{"compound": "two-atom system of uncharged B and S in free space", "system": "lowest electronic state found, relative to the separate atoms", "method": "scalar-relativistic r2SCAN", "remark": "not checked against measurements", "interaction energy at a separation of 0.7 Å [eV]": 91.13, "interaction energy at a separation of 0.8 Å [eV]": 58.52, "interaction energy at a separation of 0.9 Å [eV]": 35.30, "interaction energy at a separation of 1 Å [eV]": 19.01, "interaction energy at a separation of 1.1 Å [eV]": 8.214, "interaction energy at a separation of 1.2 Å [eV]": 1.435}
{"compound": "two-atom system of uncharged Na and Tl in free space", "system": "lowest electronic state found, relative to the separate atoms", "method": "scalar-relativistic CCSD(T)", "remark": "not checked against measurements; lacks spin-orbit coupling, which matters here", "interaction energy at a separation of 1.5 Å [eV]": 15.40, "interaction energy at a separation of 1.6 Å [eV]": 10.70, "interaction energy at a separation of 1.8 Å [eV]": 5.331, "interaction energy at a separation of 2 Å [eV]": 2.552, "interaction energy at a separation of 2.2 Å [eV]": 1.081, "interaction energy at a separation of 2.4 Å [eV]": 0.253}
{"compound": "two-atom system of uncharged Ca and Cr in free space", "system": "lowest electronic state found, relative to the separate atoms", "method": "scalar-relativistic MP2", "remark": "not checked against measurements", "interaction energy at a separation of 1.2 Å [eV]": 28.08, "interaction energy at a separation of 1.5 Å [eV]": 8.062, "interaction energy at a separation of 1.6 Å [eV]": 6.385, "interaction energy at a separation of 2 Å [eV]": 2.593, "interaction energy at a separation of 2.2 Å [eV]": 1.374, "interaction energy at a separation of 2.4 Å [eV]": 0.590}
{"compound": "two-atom system of uncharged B and La in free space", "system": "lowest electronic state found, relative to the separate atoms", "method": "scalar-relativistic CCSD(T)", "remark": "not checked against measurements", "interaction energy at a separation of 1.8 Å [eV]": -1.020, "interaction energy at a separation of 2 Å [eV]": -1.996}
{"compound": "two-atom system of uncharged Cu and Br in free space", "system": "lowest electronic state found, relative to the separate atoms", "method": "scalar-relativistic PBE0", "remark": "not checked against measurements", "interaction energy at a separation of 1.2 Å [eV]": 37.10, "interaction energy at a separation of 1.3 Å [eV]": 22.17, "interaction energy at a separation of 1.4 Å [eV]": 12.58, "interaction energy at a separation of 1.5 Å [eV]": 6.373, "interaction energy at a separation of 1.6 Å [eV]": 2.383, "interaction energy at a separation of 1.8 Å [eV]": -1.701}
{"compound": "an isolated pair of neutral Ni and Mo atoms", "system": "lowest electronic state found, relative to the separate atoms", "method": "scalar-relativistic ωB97M-V", "remark": "not checked against measurements", "interaction energy at a separation of 1.2 Å [eV]": 39.30, "interaction energy at a separation of 1.3 Å [eV]": 23.49, "interaction energy at a separation of 1.4 Å [eV]": 13.86, "interaction energy at a separation of 1.5 Å [eV]": 8.003, "interaction energy at a separation of 1.6 Å [eV]": 4.453, "interaction energy at a separation of 1.8 Å [eV]": 1.063}
{"compound": "two-atom system of uncharged Ar and Co in free space", "system": "lowest electronic state found, relative to the separate atoms", "method": "scalar-relativistic r2SCAN", "remark": "not checked against measurements", "interaction energy at a separation of 0.5 Å [eV]": 935.0, "interaction energy at a separation of 0.6 Å [eV]": 522.9, "interaction energy at a separation of 0.7 Å [eV]": 285.4}
{"compound": "two-atom system of uncharged Cd and Lu in free space", "system": "lowest electronic state found, relative to the separate atoms", "method": "scalar-relativistic ωB97M-V", "remark": "not checked against measurements", "interaction energy at a separation of 1.5 Å [eV]": 31.65, "interaction energy at a separation of 1.6 Å [eV]": 21.84, "interaction energy at a separation of 1.8 Å [eV]": 10.83, "interaction energy at a separation of 2 Å [eV]": 5.408, "interaction energy at a separation of 2.2 Å [eV]": 2.556, "interaction energy at a separation of 2.4 Å [eV]": 1.049}
{"compound": "an isolated pair of neutral Pt and Pb atoms", "system": "lowest electronic state found, relative to the separate atoms", "method": "scalar-relativistic LDA", "remark": "not checked against measurements", "interaction energy at a separation of 1 Å [eV]": 381.8, "interaction energy at a separation of 1.1 Å [eV]": 243.4}
{"compound": "two-atom system of uncharged He and Mo in free space", "system": "lowest electronic state found, relative to the separate atoms", "method": "scalar-relativistic PBE0", "remark": "not checked against measurements", "interaction energy at a separation of 0.7 Å [eV]": 73.45, "interaction energy at a separation of 0.8 Å [eV]": 46.40, "interaction energy at a separation of 0.9 Å [eV]": 30.15, "interaction energy at a separation of 1 Å [eV]": 19.69, "interaction energy at a separation of 1.1 Å [eV]": 12.95, "interaction energy at a separation of 1.2 Å [eV]": 8.631}
{"compound": "an isolated pair of neutral Ge and Sr atoms", "system": "lowest electronic state found, relative to the separate atoms", "method": "scalar-relativistic CCSD(T)", "remark": "not checked against measurements", "interaction energy at a separation of 0.4 Å [eV]": 3689.8, "interaction energy at a separation of 0.45 Å [eV]": 2628.7, "interaction energy at a separation of 0.5 Å [eV]": 1934.2, "interaction energy at a separation of 0.6 Å [eV]": 1084.1, "interaction energy at a separation of 0.7 Å [eV]": 603.4, "interaction energy at a separation of 0.8 Å [eV]": 359.3}
{"compound": "two-atom system of uncharged Na and Cu in free space", "system": "lowest electronic state found, relative to the separate atoms", "method": "scalar-relativistic LDA", "remark": "not checked against measurements", "interaction energy at a separation of 1 Å [eV]": 47.30, "interaction energy at a separation of 1.1 Å [eV]": 28.34, "interaction energy at a separation of 1.2 Å [eV]": 17.09, "interaction energy at a separation of 1.3 Å [eV]": 10.32, "interaction energy at a separation of 1.4 Å [eV]": 6.121, "interaction energy at a separation of 1.5 Å [eV]": 3.431}